Computed values

Calculations on neutral antisite copper on the rhodium sublattice in RhCu<sub>2</sub>Al<sub>4</sub> (Cmmm) (42-atom cell) with M06-SX yield a mean density of states in a window of roughly ±0.4 eV centred on E<sub>F</sub> of 0.158 states/eV per atom.